Relaxed structures from a DFT study of Ca on Y's site next to Ca on Y's site in Y2O3 (Ia-3)

They can include metastable forms and reference structures, such as a clean host or a free molecule. Learned potentials proposed many of the starting structures, and made any amorphous part.

A periodic cell (Ca2O96Y62), relaxed in HSE06:
160
Lattice="0 -10.5872 -10.5872 10.5872 0 10.5872 -10.5872 -10.5872 0" pbc="T T T"
O -1.585 -11.861 -9.427
O -4.125 -14.272 -9.308
O -6.562 -17.009 -8.994
Y -7.945 -18.498 -7.96
Y -4.953 -15.876 -7.935
Y -2.648 -13.234 -7.934
Y -0.329 -10.596 -7.93
O -6.574 -14.716 -6.892
O -4.021 -11.742 -6.901
O 1.297 -9.45 -6.895
O -4.126 -17.475 -6.564
O -1.154 -12.2 -6.568
O -6.527 -19.441 -6.535
O -8.995 -17.134 -6.459
O -3.693 -14.604 -6.449
O -1.582 -9.327 -6.449
Y 0.019 -7.94 -5.655
Y -5.298 -13.229 -5.639
Y -2.646 -16.223 -5.296
Y -7.958 -15.523 -5.297
Y -2.639 -10.936 -5.297
Y 2.707 -10.135 -5.26
Y -5.291 -18.506 -4.953
Y 0.02 -13.229 -4.965
O -1.591 -14.602 -4.159
O 1.712 -11.866 -4.229
O -3.698 -19.907 -4.095
O -6.905 -17.129 -4.127
O -3.682 -9.321 -4.146
O -1.171 -17.491 -4.025
O -6.468 -14.257 -4.026
O -4.122 -12.187 -4.033
O 1.22 -8.98 -4.041
O -1.125 -6.917 -4.021
O -4.025 -17.026 -3.69
O -9.338 -14.713 -3.697
O 1.266 -14.716 -3.695
O -1.226 -11.739 -3.706
O 4.047 -9.393 -3.651
Y -5.643 -15.858 -2.656
Y -0.355 -15.88 -2.655
Y -7.958 -13.227 -2.653
Y -2.638 -13.227 -2.655
Y -4.949 -10.588 -2.652
Y 0.374 -10.579 -2.662
Y -2.635 -7.953 -2.653
Y -2.66 -18.516 -2.633
Y 2.648 -13.247 -2.629
Y 5.641 -10.595 -2.615
Y 2.669 -7.917 -2.627
Y -0.338 -5.3 -2.642
O -1.285 -20.012 -1.603
O 1.265 -17.038 -1.619
O -4.025 -14.703 -1.642
O 4.021 -11.756 -1.6
O -6.58 -11.735 -1.62
O -1.24 -9.432 -1.628
O 1.28 -6.45 -1.597
O -1.161 -14.272 -1.3
O -9.445 -12.189 -1.256
O 1.159 -12.188 -1.3
O -4.13 -8.969 -1.299
O 6.446 -8.99 -1.25
O 4.152 -6.887 -1.257
O -1.611 -17.15 -1.168
O -6.916 -14.61 -1.167
O -3.693 -11.85 -1.172
O 1.617 -9.315 -1.165
O -1.601 -6.574 -1.155
O -1.128 -3.709 -1.239
O 3.693 -14.615 -1.143
O 6.898 -11.861 -1.115
Y -0.007 -18.52 -0.351
Y -5.298 -13.233 -0.349
Y 5.293 -13.244 -0.328
Y 0.005 -7.947 -0.342
Y 2.633 -16.224 0.003
Y -2.664 -15.537 -0.015
Y -7.946 -10.931 -0.006
Y 2.639 -10.938 0.009
Y -2.629 -10.246 -0.011
Y 7.946 -10.238 0.014
Y 2.666 -5.655 -0.005
Y -2.634 -4.959 0.02
Y -0.018 -13.237 0.335
Y -5.284 -7.921 0.321
Y 5.298 -7.948 0.363
Y 0.002 -2.645 0.364
O -6.971 -9.22 1.042
O -1.572 -11.839 1.116
O 1.617 -14.599 1.157
O -4.203 -14.35 1.226
O -6.508 -12.229 1.245
O 3.682 -9.32 1.161
O 6.906 -6.587 1.163
O -3.689 -6.545 1.164
O 1.638 -4.033 1.168
O 1.138 -17.463 1.257
O 4.131 -12.19 1.274
O -1.138 -8.975 1.278
O 9.444 -8.994 1.275
O 1.16 -6.889 1.27
O -1.243 -14.781 1.52
O -3.973 -9.394 1.548
O 1.262 -11.745 1.61
O 6.565 -9.436 1.616
O 4.017 -6.454 1.627
O -1.253 -4.135 1.62
O 1.298 -1.194 1.654
Ca -5.699 -10.412 2.462
Y 2.679 -2.746 2.542
Y 0.332 -15.869 2.626
Ca -2.614 -13.334 2.567
Y 2.636 -13.23 2.646
Y 2.629 -7.958 2.65
Y 7.951 -7.951 2.648
Y -2.655 -7.943 2.635
Y 5.659 -5.306 2.64
Y -0.398 -10.621 2.653
Y 4.943 -10.59 2.653
Y 0.342 -5.312 2.66
O 1.241 -9.442 3.691
O -1.265 -6.454 3.689
O 9.33 -6.471 3.687
O 4.041 -4.107 3.752
O 1.124 -14.247 4.017
O 4.119 -8.983 4.022
O 6.468 -6.928 4.028
O 1.195 -3.683 4.007
O -1.304 -12.147 4.071
O 3.688 -11.853 4.139
O -4.683 -11.58 4.051
O 1.593 -6.574 4.144
O -1.661 -9.325 4.155
O 6.925 -4.09 4.157
O 4.454 -1.096 4.38
Y -0.025 -7.96 4.946
Y 5.427 -2.922 5.158
Y 2.631 -10.245 5.292
Y 7.972 -5.678 5.295
Y 2.627 -4.977 5.312
Y -2.667 -10.924 5.388
Y -0.047 -13.225 5.625
Y 5.293 -7.951 5.637
O 1.571 -11.857 6.444
O 3.692 -6.582 6.457
O 8.968 -4.029 6.481
O 1.148 -8.982 6.56
O 4.115 -3.77 6.634
O 6.504 -1.664 6.654
O -1.288 -11.724 6.925
O 4.017 -9.437 6.891
O 6.572 -6.455 6.899
Y 0.342 -10.576 7.948
Y 2.637 -7.953 7.941
Y 4.957 -5.342 7.989
Y 7.976 -2.652 8.012
O 6.576 -4.15 9.005
O 4.121 -6.906 9.315
O 1.575 -9.32 9.412

A periodic cell (Ca2O96Y62, charge -2), relaxed in HSE06:
160
Lattice="0 -10.5872 -10.5872 10.5872 0 10.5872 -10.5872 -10.5872 0" pbc="T T T"
O -1.613 -11.859 -9.427
O -4.136 -14.267 -9.314
O -6.559 -17.029 -8.98
Y -7.924 -18.551 -7.944
Y -4.945 -15.886 -7.941
Y -2.647 -13.234 -7.94
Y -0.35 -10.587 -7.94
O -6.558 -14.723 -6.892
O -4.024 -11.746 -6.9
O 1.252 -9.432 -6.902
O -4.133 -17.478 -6.561
O -1.163 -12.193 -6.562
O -6.513 -19.495 -6.512
O -3.686 -14.607 -6.45
O -8.989 -17.152 -6.447
O -1.608 -9.321 -6.45
Y -5.295 -13.236 -5.64
Y 0.004 -7.938 -5.641
Y -2.646 -16.231 -5.297
Y -7.946 -15.541 -5.297
Y -2.647 -10.934 -5.292
Y 2.663 -10.24 -5.316
Y -5.302 -18.538 -4.952
Y 0.003 -13.231 -4.944
O -3.689 -19.905 -4.125
O -6.901 -17.149 -4.124
O -1.606 -14.608 -4.142
O 1.589 -11.853 -4.117
O -3.688 -9.319 -4.142
O -1.159 -17.486 -4.028
O -6.451 -14.275 -4.028
O -4.136 -12.19 -4.031
O 1.157 -8.977 -4.017
O -1.153 -6.902 -4.018
O -4.02 -17.037 -3.689
O -9.311 -14.73 -3.686
O 1.266 -14.718 -3.686
O -1.274 -11.738 -3.69
O 4.026 -9.435 -3.668
Y -2.649 -18.528 -2.651
Y 2.649 -13.231 -2.653
Y -0.346 -5.293 -2.651
Y -5.639 -15.88 -2.649
Y -0.354 -15.877 -2.646
Y -7.939 -13.233 -2.645
Y -2.652 -13.233 -2.641
Y -4.948 -10.589 -2.643
Y 0.35 -10.589 -2.643
Y 5.648 -10.591 -2.648
Y -2.648 -7.941 -2.648
Y 2.65 -7.945 -2.648
O -1.273 -20.017 -1.606
O 1.269 -17.037 -1.612
O -4.021 -14.721 -1.637
O -6.569 -11.739 -1.629
O 4.028 -11.749 -1.598
O -1.265 -9.416 -1.613
O 1.274 -6.451 -1.604
O -1.158 -14.266 -1.291
O -9.431 -12.199 -1.271
O 1.167 -12.192 -1.266
O -4.144 -8.975 -1.295
O 6.457 -8.982 -1.263
O 4.141 -6.903 -1.267
O -1.155 -3.695 -1.265
O -1.604 -17.153 -1.168
O -6.905 -14.621 -1.173
O 3.689 -14.611 -1.158
O -3.694 -11.854 -1.165
O 1.61 -9.319 -1.152
O -1.607 -6.56 -1.159
O 6.902 -11.86 -1.142
Y 0.001 -18.524 -0.35
Y -5.299 -13.243 -0.332
Y 5.293 -13.237 -0.348
Y 0 -7.939 -0.349
Y 2.652 -16.234 0.005
Y -2.652 -15.525 0.018
Y -7.921 -10.935 0.019
Y 2.645 -10.943 0.004
Y -2.64 -10.243 0.012
Y 7.941 -10.239 0
Y 2.652 -5.637 0.004
Y -2.648 -4.945 0.002
Y 0.006 -2.646 0.349
Y -0.017 -13.24 0.357
Y -5.293 -7.962 0.354
Y 5.297 -7.938 0.354
O -1.536 -11.815 1.104
O -6.94 -9.272 1.101
O 1.637 -14.612 1.166
O -4.183 -14.346 1.225
O -6.515 -12.258 1.216
O 3.691 -9.323 1.161
O 6.91 -6.588 1.157
O -3.69 -6.54 1.161
O 1.591 -4.03 1.152
O 1.154 -17.482 1.26
O 4.144 -12.195 1.273
O -1.143 -8.952 1.267
O 9.431 -8.986 1.267
O 1.166 -6.897 1.268
O -1.225 -14.779 1.539
O 1.295 -11.749 1.616
O -3.982 -9.38 1.555
O 6.564 -9.439 1.608
O 4.024 -6.462 1.603
O -1.274 -4.132 1.609
O 1.249 -1.153 1.603
Y 0.342 -15.88 2.633
Y 2.644 -13.24 2.649
Y -0.352 -10.603 2.641
Y 4.945 -10.589 2.648
Y -2.655 -7.951 2.633
Y 2.647 -7.938 2.645
Y 7.941 -7.938 2.649
Y 0.351 -5.288 2.648
Y 2.666 -2.621 2.65
Ca -2.655 -13.225 2.656
Ca -5.609 -10.594 2.657
Y 5.649 -5.273 2.653
O 1.275 -9.421 3.685
O 9.316 -6.458 3.69
O -1.265 -6.439 3.69
O 4.004 -4.145 3.675
O -4.019 -11.739 3.797
O 1.166 -14.281 4.026
O 4.133 -8.985 4.023
O 6.457 -6.935 4.023
O 1.14 -3.695 4.029
O -1.081 -12.128 4.065
O 3.693 -11.856 4.14
O -1.609 -9.295 4.131
O 1.61 -6.562 4.131
O 6.836 -4.083 4.185
O 3.623 -1.31 4.183
Y -0.005 -7.941 4.935
Y 5.313 -2.619 4.928
Y -2.647 -10.947 5.27
Y 2.639 -10.238 5.29
Y 7.926 -5.634 5.284
Y 2.652 -4.933 5.285
Y -0.006 -13.222 5.634
Y 5.294 -7.941 5.64
O 3.684 -6.564 6.445
O 1.612 -11.855 6.454
O 8.986 -4.028 6.456
O 1.155 -8.981 6.556
O 4.126 -3.693 6.57
O 6.449 -1.618 6.606
O -1.264 -11.763 6.933
O 4.02 -9.427 6.893
O 6.559 -6.456 6.9
Y 0.349 -10.591 7.944
Y 2.646 -7.942 7.943
Y 4.942 -5.291 7.933
Y 7.942 -2.647 7.939
O 6.561 -4.141 8.989
O 4.132 -6.894 9.308
O 1.591 -9.316 9.412

A periodic cell (Ca2O96Y62), relaxed in DD-r2SCAN (26.7% exact exchange):
160
Lattice="0 -10.5661 -10.5661 10.5661 0 10.5661 -10.5661 -10.5661 0" pbc="T T T"
O -1.583 -11.835 -9.411
O -4.118 -14.241 -9.292
O -6.551 -16.972 -8.978
Y -7.932 -18.458 -7.947
Y -4.947 -15.841 -7.922
Y -2.644 -13.204 -7.921
Y -0.329 -10.573 -7.917
O -6.563 -14.684 -6.882
O -4.015 -11.716 -6.89
O 1.294 -9.43 -6.884
O -4.119 -17.437 -6.554
O -1.154 -12.174 -6.557
O -6.511 -19.406 -6.529
O -8.978 -17.097 -6.449
O -3.687 -14.572 -6.439
O -1.58 -9.306 -6.439
Y -5.289 -13.2 -5.629
Y 0.019 -7.924 -5.644
Y -2.643 -16.186 -5.288
Y -7.945 -15.491 -5.29
Y -2.635 -10.91 -5.289
Y 2.704 -10.12 -5.256
Y 0.017 -13.201 -4.959
Y -5.282 -18.467 -4.948
O -1.591 -14.57 -4.152
O 1.707 -11.842 -4.222
O -3.695 -19.866 -4.09
O -6.893 -17.093 -4.123
O -3.677 -9.299 -4.141
O -1.171 -17.454 -4.02
O -6.458 -14.226 -4.021
O -4.116 -12.16 -4.028
O 1.217 -8.962 -4.037
O -1.124 -6.901 -4.016
O -4.02 -16.99 -3.685
O -9.323 -14.68 -3.694
O 1.26 -14.686 -3.688
O -1.226 -11.714 -3.701
O 4.037 -9.374 -3.65
Y -5.632 -15.824 -2.653
Y -0.356 -15.846 -2.651
Y -7.946 -13.198 -2.651
Y -2.635 -13.198 -2.652
Y 0.37 -10.556 -2.661
Y -2.631 -7.933 -2.651
Y -2.658 -18.477 -2.63
Y 2.639 -13.22 -2.624
Y -4.943 -10.564 -2.649
Y 5.625 -10.572 -2.613
Y 2.662 -7.899 -2.626
Y -0.337 -5.286 -2.639
O -1.286 -19.97 -1.603
O 1.26 -17.002 -1.618
O -4.02 -14.67 -1.642
O -6.569 -11.709 -1.62
O 4.01 -11.73 -1.599
O -1.239 -9.41 -1.628
O 1.276 -6.434 -1.597
O -1.162 -14.241 -1.298
O -9.429 -12.162 -1.257
O 1.153 -12.161 -1.298
O 6.43 -8.97 -1.251
O -4.123 -8.947 -1.299
O 4.142 -6.871 -1.258
O -1.612 -17.113 -1.168
O -6.905 -14.577 -1.168
O -3.687 -11.823 -1.173
O 1.613 -9.294 -1.166
O -1.6 -6.558 -1.156
O -1.127 -3.698 -1.238
O 3.684 -14.585 -1.142
O 6.882 -11.835 -1.116
Y -0.01 -18.481 -0.351
Y -5.29 -13.202 -0.35
Y 5.28 -13.215 -0.328
Y 0.004 -7.929 -0.343
Y 2.625 -16.189 0
Y -2.662 -15.504 -0.017
Y -7.933 -10.903 -0.009
Y 2.63 -10.912 0.007
Y -2.626 -10.224 -0.015
Y 7.928 -10.217 0.012
Y 2.658 -5.637 -0.006
Y -2.63 -4.947 0.017
Y -0.022 -13.208 0.331
Y -5.276 -7.903 0.318
Y 5.284 -7.929 0.358
Y 0.004 -2.639 0.362
O -6.96 -9.198 1.036
O -1.574 -11.813 1.112
O 1.61 -14.568 1.152
O -4.199 -14.318 1.22
O -6.494 -12.197 1.241
O 3.672 -9.299 1.156
O 6.891 -6.572 1.158
O -3.684 -6.529 1.159
O 1.637 -4.02 1.169
O 1.133 -17.427 1.253
O 4.12 -12.164 1.269
O -1.138 -8.955 1.272
O 9.423 -8.974 1.27
O 1.155 -6.871 1.265
O -1.246 -14.747 1.518
O -3.967 -9.373 1.544
O 1.256 -11.719 1.605
O 6.55 -9.415 1.611
O 4.007 -6.439 1.622
O -1.251 -4.124 1.615
O 1.295 -1.188 1.649
Ca -5.691 -10.387 2.454
Y 2.68 -2.73 2.545
Y 0.325 -15.834 2.619
Ca -2.619 -13.299 2.559
Y 2.628 -13.201 2.638
Y -0.399 -10.598 2.645
Y 4.932 -10.566 2.645
Y -2.651 -7.924 2.627
Y 2.621 -7.94 2.641
Y 7.934 -7.933 2.64
Y 5.644 -5.294 2.633
Y 0.34 -5.297 2.653
O 1.235 -9.421 3.68
O 9.31 -6.457 3.677
O -1.265 -6.438 3.679
O 4.033 -4.099 3.745
O 1.12 -14.216 4.007
O -4.685 -11.56 4.04
O 4.108 -8.962 4.012
O 6.454 -6.911 4.017
O 1.194 -3.671 3.999
O -1.308 -12.123 4.058
O 3.677 -11.827 4.128
O -1.661 -9.305 4.144
O 1.588 -6.559 4.134
O 6.912 -4.078 4.144
O 4.432 -1.098 4.359
Y -0.028 -7.942 4.935
Y 5.415 -2.916 5.149
Y 2.623 -10.224 5.278
Y 7.956 -5.662 5.281
Y 2.619 -4.967 5.301
Y -2.671 -10.9 5.368
Y -0.052 -13.196 5.608
Y 5.28 -7.932 5.621
O 1.563 -11.831 6.428
O 3.682 -6.567 6.443
O 1.143 -8.961 6.544
O 8.946 -4.019 6.466
O 4.102 -3.76 6.621
O 6.485 -1.658 6.638
O -1.29 -11.698 6.906
O 4.006 -9.416 6.875
O 6.557 -6.439 6.882
Y 0.335 -10.553 7.928
Y 2.63 -7.936 7.923
Y 4.947 -5.33 7.972
Y 7.959 -2.643 7.994
O 6.561 -4.139 8.983
O 4.11 -6.891 9.295
O 1.568 -9.3 9.39

A periodic cell (Ca2O96Y62, charge -2), relaxed in DD-r2SCAN (26.7% exact exchange):
160
Lattice="0 -10.5661 -10.5661 10.5661 0 10.5661 -10.5661 -10.5661 0" pbc="T T T"
O -1.612 -11.836 -9.408
O -4.129 -14.239 -9.295
O -6.548 -16.994 -8.961
Y -7.911 -18.514 -7.928
Y -4.939 -15.855 -7.924
Y -2.643 -13.208 -7.924
Y -0.349 -10.566 -7.924
O -6.546 -14.694 -6.878
O -4.018 -11.723 -6.886
O 1.248 -9.413 -6.887
O -6.5 -19.459 -6.5
O -4.126 -17.443 -6.546
O -1.162 -12.169 -6.548
O -8.972 -17.118 -6.434
O -3.68 -14.578 -6.437
O -1.606 -9.303 -6.436
Y -5.286 -13.21 -5.626
Y 0.003 -7.923 -5.627
Y -2.642 -16.197 -5.286
Y -7.93 -15.513 -5.285
Y -2.644 -10.911 -5.281
Y 2.656 -10.222 -5.304
Y -5.291 -18.503 -4.944
Y 0.002 -13.204 -4.936
O -3.682 -19.866 -4.116
O -6.887 -17.115 -4.116
O -1.604 -14.579 -4.134
O 1.585 -11.828 -4.109
O -3.682 -9.3 -4.133
O -1.157 -17.451 -4.019
O -6.439 -14.246 -4.02
O -4.129 -12.166 -4.023
O 1.153 -8.959 -4.008
O -1.152 -6.889 -4.01
O -4.013 -17.003 -3.68
O -9.294 -14.701 -3.678
O 1.262 -14.689 -3.678
O -1.273 -11.714 -3.682
O 4.016 -9.417 -3.66
Y -2.645 -18.492 -2.645
Y -5.627 -15.848 -2.643
Y -0.352 -15.845 -2.64
Y -7.925 -13.207 -2.639
Y -2.647 -13.206 -2.636
Y 2.643 -13.204 -2.647
Y -4.942 -10.568 -2.638
Y 0.346 -10.567 -2.637
Y 5.634 -10.571 -2.642
Y -2.644 -7.925 -2.641
Y 2.644 -7.929 -2.641
Y -0.344 -5.283 -2.644
O -1.272 -19.977 -1.602
O 1.265 -17.003 -1.608
O -4.014 -14.691 -1.632
O -6.558 -11.716 -1.625
O 4.019 -11.726 -1.594
O -1.264 -9.398 -1.609
O 1.27 -6.438 -1.6
O -1.157 -14.237 -1.287
O -9.414 -12.175 -1.268
O 1.163 -12.169 -1.262
O -4.137 -8.957 -1.291
O 6.442 -8.964 -1.26
O 4.131 -6.889 -1.264
O -1.155 -3.688 -1.261
O -1.603 -17.118 -1.165
O -6.892 -14.591 -1.17
O 3.68 -14.582 -1.156
O -3.688 -11.83 -1.164
O -1.605 -6.547 -1.156
O 6.887 -11.837 -1.139
O 1.605 -9.3 -1.149
Y 0 -18.487 -0.347
Y -5.288 -13.215 -0.328
Y 5.281 -13.211 -0.345
Y -0.002 -7.923 -0.345
Y 2.645 -16.2 0.005
Y -2.648 -15.495 0.018
Y -7.907 -10.911 0.019
Y 2.638 -10.92 0.005
Y -2.638 -10.225 0.013
Y 7.924 -10.221 0.001
Y 2.646 -5.624 0.005
Y -2.644 -4.938 0.003
Y 0.004 -2.64 0.347
Y -0.018 -13.214 0.357
Y -5.285 -7.947 0.353
Y 5.286 -7.923 0.352
O -1.536 -11.793 1.102
O -6.929 -9.254 1.1
O 1.587 -4.022 1.15
O 1.632 -14.583 1.165
O -4.175 -14.315 1.224
O -6.503 -12.231 1.215
O 3.682 -9.304 1.159
O 6.895 -6.575 1.155
O -3.684 -6.528 1.16
O 1.15 -17.448 1.259
O 4.135 -12.171 1.272
O 9.411 -8.968 1.265
O -1.144 -8.935 1.266
O 1.162 -6.884 1.266
O -1.226 -14.748 1.539
O 1.291 -11.725 1.614
O -3.979 -9.363 1.554
O 6.55 -9.421 1.606
O 4.016 -6.449 1.601
O -1.273 -4.124 1.607
O 1.244 -1.151 1.6
Y 0.338 -15.848 2.629
Ca -2.651 -13.198 2.65
Y 2.638 -13.213 2.645
Y -0.353 -10.582 2.636
Y 4.935 -10.568 2.643
Y -2.652 -7.937 2.63
Y 2.641 -7.922 2.641
Y 7.925 -7.923 2.644
Y 0.347 -5.278 2.643
Y 5.636 -5.262 2.648
Y 2.658 -2.617 2.644
Ca -5.601 -10.573 2.65
O 1.271 -9.403 3.677
O -1.265 -6.427 3.682
O 9.297 -6.446 3.683
O 3.995 -4.138 3.667
O -4.013 -11.715 3.785
O 1.164 -14.253 4.019
O 4.124 -8.967 4.016
O 6.443 -6.921 4.015
O 1.136 -3.687 4.02
O -1.082 -12.107 4.056
O 3.684 -11.832 4.132
O -1.606 -9.278 4.124
O 1.605 -6.549 4.123
O 6.824 -4.073 4.175
O 3.614 -1.307 4.174
Y -0.006 -7.925 4.927
Y 5.3 -2.614 4.917
Y -2.644 -10.925 5.259
Y 2.632 -10.22 5.28
Y 7.91 -5.621 5.274
Y 2.646 -4.925 5.275
Y -0.007 -13.197 5.621
Y 5.282 -7.925 5.627
O 1.607 -11.832 6.441
O 3.675 -6.551 6.432
O 8.967 -4.022 6.445
O 1.151 -8.963 6.544
O 4.117 -3.684 6.556
O 6.435 -1.616 6.592
O -1.263 -11.74 6.918
O 4.011 -9.408 6.879
O 6.545 -6.443 6.887
Y 0.344 -10.571 7.928
Y 2.639 -7.926 7.927
Y 4.933 -5.28 7.918
Y 7.924 -2.643 7.923
O 6.547 -4.133 8.971
O 4.123 -6.881 9.29
O 1.587 -9.298 9.394

A periodic cell (Ca2O96Y62), relaxed in r2SCAN:
160
Lattice="0 -10.6089 -10.6089 10.6089 0 10.6089 -10.6089 -10.6089 0" pbc="T T T"
O -1.59 -11.885 -9.451
O -4.137 -14.299 -9.328
O -6.58 -17.039 -9.014
Y -7.964 -18.533 -7.979
Y -4.968 -15.906 -7.954
Y -2.655 -13.258 -7.953
Y -0.33 -10.615 -7.949
O -6.592 -14.745 -6.91
O -4.029 -11.761 -6.918
O 1.3 -9.468 -6.913
O -6.535 -19.485 -6.558
O -4.138 -17.508 -6.582
O -1.156 -12.223 -6.585
O -9.015 -17.167 -6.474
O -3.702 -14.629 -6.463
O -1.587 -9.342 -6.463
Y -5.311 -13.253 -5.651
Y 0.019 -7.955 -5.667
Y -2.654 -16.251 -5.31
Y -7.977 -15.554 -5.311
Y -2.646 -10.953 -5.31
Y 2.713 -10.162 -5.278
Y -5.304 -18.542 -4.969
Y 0.018 -13.255 -4.98
O -1.598 -14.627 -4.171
O 1.717 -11.892 -4.243
O -3.692 -9.335 -4.159
O -3.71 -19.944 -4.11
O -6.922 -17.163 -4.142
O 1.221 -8.998 -4.053
O -1.174 -17.525 -4.034
O -6.482 -14.283 -4.036
O -4.135 -12.209 -4.042
O -1.126 -6.93 -4.03
O -4.035 -17.056 -3.7
O -9.359 -14.741 -3.709
O 1.267 -14.747 -3.703
O -1.232 -11.759 -3.716
O 4.052 -9.413 -3.664
Y -5.654 -15.887 -2.664
Y -0.356 -15.911 -2.662
Y -7.978 -13.251 -2.662
Y -2.646 -13.251 -2.663
Y -4.964 -10.607 -2.66
Y 0.37 -10.598 -2.671
Y -2.642 -7.966 -2.661
Y -0.338 -5.307 -2.65
Y -2.669 -18.552 -2.641
Y 2.65 -13.273 -2.635
Y 5.646 -10.615 -2.623
Y 2.673 -7.931 -2.636
O -1.293 -20.053 -1.61
O 1.266 -17.069 -1.625
O -4.034 -14.732 -1.649
O -6.598 -11.754 -1.627
O 4.024 -11.776 -1.605
O -1.246 -9.451 -1.635
O 1.283 -6.458 -1.604
O -1.165 -14.299 -1.305
O -9.469 -12.212 -1.264
O 1.155 -12.21 -1.306
O -4.142 -8.984 -1.305
O 6.454 -9.006 -1.258
O 4.161 -6.898 -1.265
O -1.618 -17.185 -1.17
O -6.934 -14.634 -1.171
O -3.702 -11.873 -1.175
O 1.619 -9.33 -1.169
O -1.606 -6.587 -1.158
O -1.128 -3.714 -1.244
O 3.698 -14.642 -1.144
O 6.91 -11.885 -1.118
Y -0.01 -18.556 -0.352
Y -5.312 -13.255 -0.35
Y 5.301 -13.268 -0.329
Y 0.003 -7.96 -0.343
Y 2.635 -16.253 0.001
Y -2.673 -15.568 -0.017
Y 2.64 -10.956 0.007
Y -7.965 -10.947 -0.008
Y -2.637 -10.266 -0.014
Y 7.96 -10.259 0.012
Y 2.67 -5.66 -0.006
Y -2.64 -4.968 0.018
Y -0.023 -13.261 0.332
Y -5.297 -7.935 0.319
Y 5.306 -7.961 0.358
Y 0.004 -2.649 0.363
O -6.988 -9.234 1.04
O -1.582 -11.863 1.116
O 1.615 -14.625 1.155
O -4.218 -14.375 1.227
O -6.518 -12.245 1.248
O 3.686 -9.335 1.158
O -3.698 -6.558 1.162
O 6.919 -6.6 1.161
O 1.645 -4.033 1.172
O 1.134 -17.497 1.259
O 4.138 -12.213 1.276
O -1.141 -8.991 1.28
O 9.463 -9.01 1.277
O 1.158 -6.898 1.272
O -1.256 -14.804 1.526
O 1.262 -11.763 1.611
O 6.578 -9.455 1.617
O -3.984 -9.414 1.552
O 4.021 -6.464 1.628
O -1.258 -4.142 1.622
O 1.301 -1.19 1.656
Ca -5.714 -10.43 2.465
Y 0.325 -15.897 2.629
Ca -2.634 -13.351 2.568
Y 2.638 -13.254 2.649
Y -2.662 -7.957 2.639
Y 5.665 -5.315 2.643
Y 2.69 -2.74 2.555
Y -0.401 -10.641 2.657
Y 4.953 -10.609 2.655
Y 2.631 -7.972 2.652
Y 7.965 -7.966 2.651
Y 0.341 -5.318 2.665
O 1.242 -9.462 3.695
O -1.272 -6.463 3.694
O 9.346 -6.481 3.691
O 4.048 -4.118 3.76
O 1.122 -14.273 4.021
O -4.678 -11.614 4.04
O 4.127 -8.998 4.026
O 6.478 -6.94 4.032
O 1.195 -3.687 4.013
O -1.315 -12.173 4.071
O 3.692 -11.877 4.146
O -1.667 -9.34 4.163
O 1.595 -6.589 4.153
O 6.944 -4.095 4.159
O 4.446 -1.105 4.379
Y -0.028 -7.974 4.956
Y 5.439 -2.93 5.17
Y 2.633 -10.266 5.3
Y 7.988 -5.685 5.302
Y 2.63 -4.988 5.322
Y -2.681 -10.944 5.391
Y -0.053 -13.249 5.629
Y 5.301 -7.965 5.643
O 1.569 -11.881 6.451
O 3.697 -6.596 6.467
O 8.982 -4.033 6.491
O 1.146 -8.997 6.573
O 4.121 -3.777 6.65
O 6.509 -1.663 6.667
O -1.297 -11.743 6.934
O 4.021 -9.457 6.903
O 6.586 -6.463 6.91
Y 0.336 -10.595 7.961
Y 2.64 -7.968 7.955
Y 4.968 -5.352 8.005
Y 7.991 -2.654 8.027
O 6.59 -4.158 9.02
O 4.128 -6.919 9.332
O 1.575 -9.336 9.431
